DFT results

| Crystal | Case | Method | Remark | Energy barrier from the adsorbed reactants to the transition state [eV] | Energy of the transition state with respect to the infinitely separated reactants [eV] | Reverse activation energy relative to the adsorbed products [eV] |
|---|---|---|---|---|---|---|
| α-quartz SiO2(0001) slab at a geminal hydroxyl coverage of 9.7 OH/nm² | etch step (*O)Si(OH)3 + H2O(g) + H2O(g) → *OH + H2O(g) + Si(OH)4(g) (H2O breaking the last Si-O back bond, with a second H2O as the proton's relay; once the site has reacted with 1 H2O), 1.44 nm² slab model | r2SCAN+rVV10 | this method missed its lab check on barriers; a higher saddle may lie on the way | 2.11 | 0.88 | 1.93 |